Task: estimate the PET-OMAD-S (machine-learned potential) result for RbBaAs (F-43m).
Answer: lowest optical phonon at the zone centre (negative if imaginary) 90.47 cm⁻¹

Task: estimate the DFT (PBEsol) result for GaAlS$_2$Se (Cm).
Answer: hole mass (harmonic mean over directions) 0.965 m_e, shear modulus (Hill average) 21.76 GPa, Young's modulus (Hill average) 53.51 GPa, Poisson's ratio (Hill average) 0.230 and longitudinal speed of sound in a polycrystal 4.177 km/s

Task: estimate the PET-MAD-S 1.6 (machine-learned potential) result for Na$_2$Ag$_2$TiS$_4$ (C222).
Answer: lowest optical phonon at the zone centre (negative if imaginary) -49.62 cm⁻¹

Task: estimate the DFT (PBEsol) result for Au$_2$SnGeTe$_4$ (Fmm2).
Answer: energy of formation 0.03 eV per atom

Task: estimate the SevenNet-l3i5 (machine-learned potential) result for SrSb$_3$ (C2/m).
Answer: energy of formation -0.43 eV per atom

Q: What does DFT (PBEsol) give for ZrTiO2 (P321)?
A: The bulk modulus is 223 GPa.

Q: What does DFT (r2SCAN) give for Y$_2$ScInN$_4$ (Cmmm) (uniaxial [010] strain of -2%) (remark: without LO-TO splitting)?
A: The top optical phonon is 645 cm⁻¹.

Q: What does r²SCANh give for NaTe (P-1)?
A: The theoretical smallest direct gap is 1.517 eV.

Q: What does WC give for BeZn$_3$S$_4$ (P-43m)?
A: The hole mass (harmonic mean over directions) is 0.438 m_e.

Task: estimate the rev-vdW-DF2 result for WPt2Cu (P4/mmm) (+0.75% biaxial strain in the (100) plane).
Answer: volume 14.6 Å³ per atom

Task: estimate the WC result for Li$_7$O$_2$I$_3$ (I4/mmm).
Answer: hole mass (harmonic mean over directions) 1.911 m_e

Q: What does DFT (PBEsol) give for Ca4TeSIBr (P2/m)?
A: The longitudinal speed of sound in a polycrystal is 3.960 km/s, the transverse speed of sound in a polycrystal is 2.252 km/s and the elastic Debye temperature is 246.0 K.

Q: What does MGGAC give for Mn$_2$FeB$_2$ (Cmmm)?
A: The net moment is 1.44 μB per atom.

Task: estimate the DFT (r2SCAN) result for CdZnIn$_4$O$_8$ (R3m) (under biaxial strain of +0.8% in the (0001) plane).
Answer: energy relative to the unstrained cell 1.365 meV/atom and mean in-plane stress, positive in tension 2.048 GPa

Q: What does hybrid DFT (HSE06) give for LiAg$_2$NbSeS$_3$ (Cm)?
A: The volume is 28.8 Å³ per atom.

Q: What does PET-OMAD-S (machine-learned potential) give for Ir$_2$Cu$_5$ (C2/m)?
A: The energy of formation is 0.13 eV per atom.